First-principles data

Formula  System  Theory  Remark  EB(C 1s) (adsorbate-free surface E_vac = 0, calibrated to one experimental line) [eV]
α-cristobalite SiO2(101) with 4.9 single silanols per nm²  C atom (in C3H9O4Si; bonded to 3 H and C) of the adsorbed product of the step O-SiHMe(OEt)* + O3 → O-SiMe(OEt)(OOOH)* (earlier: SiHMe(OEt)2 binds at O-H and loses OEt as EtOH), coverage 0.61 per nm²  HSE06 ΔSCF on r2SCAN+rVV10 geometries  its lab check passed, but had no case like this; the product may have lower forms  290.55
clean monoclinic HfO2(001) slab  C atom (bonded to H, 2 C and Ru, and to Hf of the surface; one of 2 alike) of intact adsorbed RuCp2, at a coverage of 0.95/nm²  r2SCAN ΔSCF on r2SCAN+rVV10 geometries  its lab check passed, but had no case like this; the surface is metastable, as it has a lower form; a bond of the surface opens  290.73